DFT results

AuSr₂Zn₃ in Imm2 by DFT-r2SCAN -> lattice constant a 4.529 Å, lattice constant b 8.513 Å, lattice constant c 7.786 Å, density 6.288 g/cm³, mean distance to the nearest neighbour 2.833 Å